DFT results

Within r²SCAN+rVV10, rhombohedral La$_{8}$S$_{3}$Se$_{4}$Si [R$\bar{3}$m, No. 166] is found to have a bare Drude plasma energy of 3.38 eV, a smallest eigenvalue of the unscreened plasma frequency tensor of 2.79 eV, a lowest-energy plasmon of 11.57 eV, an opaque-surface solar absorptance α$_{sol}$ of 53 %, a T$_{vis}$ of a 10 nm film of 66 % and a width of the hyperbolic region of 0.00 eV.
orthorhombic AlGa$_{2}$LaPt [Imm2, No. 44] was studied in r²SCAN, where its bare Drude plasma energy equals 4.60 eV, its smallest eigenvalue of the unscreened plasma frequency tensor equals 4.03 eV, its lowest-energy plasmon equals 13.70 eV, its negative of the ratio of the real to the imaginary part of the permittivity at 633 nm equals 0.32, its opaque-surface solar absorptance α$_{sol}$ equals 40 % and its T$_{vis}$ of a 10 nm film equals 27 %.
Within r²SCAN, orthorhombic AgMg$_{3}$Rh [Cmcm, No. 63] is found to have a bare Drude plasma energy of 5.76 eV, a smallest eigenvalue of the unscreened plasma frequency tensor of 4.68 eV, a lowest-energy plasmon of 10.98 eV, a negative of the ratio of the real to the imaginary part of the permittivity at 633 nm of 0.67, an opaque-surface solar absorptance α$_{sol}$ of 31 % and a T$_{vis}$ of a 10 nm film of 37 %.
tetragonal MoRh$_{6}$Zn [P4/mmm, No. 123] was studied in r²SCAN, where its bare Drude plasma energy equals 4.92 eV, its smallest eigenvalue of the unscreened plasma frequency tensor equals 4.08 eV, its lowest-energy plasmon equals 22.43 eV, its negative of the ratio of the real to the imaginary part of the permittivity at 633 nm equals 0.14, its opaque-surface solar absorptance α$_{sol}$ equals 28 % and its T$_{vis}$ of a 10 nm film equals 7 %.